DFT results

At the PBEsol at r²SCAN's lattice level, Mg on Si's site next to interstitial H in 4H-SiC in P63mc (4H polytype, charge -1, Cs symmetry) shows a H-C bond distance at the defect site of 1.113 Å.